| Formula | Case | Theory | Remark | Reaction energy relative to isolated adsorbed species, without coadsorbate interactions [eV] |
|---|---|---|---|---|
| reaction Rh(CH2CHCHCH2)(Cp)* → Rh(Cp)* + CH2CHCHCH2* on Rh(100) | - | RPBE//rev-vdW-DF2 | this method puts whole depositions too far uphill; an adsorbate's ring lies on the surface, and has nearly left its metal | -1.22 |
| reaction Ni(CH3CH(CH3)NCHCHNC(CH3)CH3)* → Ni* + CH3CH(CH3)NCHCHNC(CH3)CH3* on Ni/Si-terminated NiSi(010) (axes b < a < c) | - | r²SCAN+rVV10//rev-vdW-DF2 | this method puts whole depositions too far uphill | -0.20 |
| the reaction N2H4* → 2 NH2* on Ru(0001) precovered with 5.9 O per nm² | 1.02 nm² cell | rev-vdW-DF2 | not checked against measurements | -1.06 |